First-principles data

| Formula | Symmetry | System | Method | Result |
|---|---|---|---|---|
| monoclinic Ge5Se6 | C2/m, no. 12 | S-for-Se substitution (S_Se) (site 1 of 2), dopant: S, 5.56% | LDA | average DOS within approximately ±0.4 eV of the Fermi level 0.414 states/eV per atom |
| Hf3ZrN3 | R3m | (11-20) surface, 6.4 Å film | r2SCAN | surface energy σ 2.51 J m⁻² |
| (1 1 0) tetragonal intermetallic Mn4Co3Ni surface | P4/mmm, no. 123 | 6.0 Å thin film | HSE06 | workfunction 4.05 eV |
| monoclinic ordered SnS1.6Se0.4 | C2/m, no. 12 | - | HSE06+D3(BJ) | calculated smallest direct gap 1.745 eV; direction-averaged hole mass mh (harmonic mean) 0.603 mₑ |